Calculated properties

1. monoclinic calcium nitride (Ca₃N₂) [No. 12]: HSE06 a-axis lattice constant 14.94 Å, lattice constant b 3.772 Å, unit-cell parameter c 9.298 Å, ρ 2.867 g cm⁻³, mean nearest-neighbour distance 2.380 Å, β angle of the conventional unit cell 100.5 degrees; vs experiment: Ca3N2 (hexagonal): density = 2.63 g/cm³ (290 K)
2. BiScTe₃, Sc_Bi⁰ center in a sheet, 35-atom cell, from the pure elements: SevenNet-l3i5 (machine-learned potential) E_f -2.39 eV
3. cubic BNb₂Ru₆ (111) [No. 225], 4.5 Å film: HSE12 calculated E_g 0.00 eV
4. tetragonal C₂CaRhRu (100) [No. 119], 14.8 Å film: LDA vacuum work function 4.98 eV